Formula & Symmetry & Case & Functional & Result \\
\hline
BaPbTiO$_{4}$ (barium lead titanium oxide) & I4mm, no. 107 & - & PBEsol & lowest ω$_{opt}$(Γ) (< 0 if imaginary) -104.5 cm^-1; mean high-frequency relative permittivity 6.608; long-wavelength refractive index n$_{∞}$ averaged over polarisation directions 2.571; optical birefringence (extraordinary minus ordinary) -0.135 \\
Zn3S2Se & Imm2 & -3% biaxial strain in the (010) plane & MACE-MPA-0 (machine-learned potential) & volume 20.6 Å³ per atom \\